We ran LAK on r2SCAN geometries on a Zn atom (bonded to 4 O; 2.86 Å from the defect) at interstitial H (charge +1; as a hydroxyl; nearest metals Ga at 2.3 Å, Ga at 2.6 Å, In at 2.8 Å, Zn at 2.9 Å and In at 3.0 Å) in amorphous InGaZnO₄ quenched at 3 K/ps (remark: such values missed their lab check; a learned potential made the glass; includes a lasting rearrangement of the glass) and found that its ⁶⁷Zn quadrupole coupling C_Q (eQV_zz/h) is 34.9 MHz.
When an orthorhombic (Pca2_1) Hf₀.₅Zr₀.₅O₂(001) ferroelectric capacitor with W(110) electrodes at zero bias (8 cation planes, ordered alloy, bcc W strained to the film, abrupt single-domain model, polarization relative to cubic fluorite, pointing from bottom to top, one extra H atom between cation planes 1 and 2 from the bottom, one per 79 Å², neutral cell) is calculated with LDA on r2SCAN+rVV10 geometries (remark: not checked against measurements), the formation energy of the inserted hydrogen atom relative to H₂ at 0 K, uncorrected is 0.57 eV.